1. Sr5Au2Ga (space group I4/mcm): DFT (r2SCAN) logarithmic volume derivative of the magnetic moment -1.39, hydrostatic bulk modulus 29.2 GPa
2. BaGaMg2Pt (space group P4/mmm): DFT (r2SCAN) local magnetic moment on Ba 0.18 μ_B, local magnetic moment on Pt 0.11 μ_B